At the PET-OMAD-S (machine-learned potential) level, Mg4Pt3AuGa2 (C2, #5) (+2% biaxial strain in the (001) plane) shows an average volume per atom of 17.9 Å³ per atom.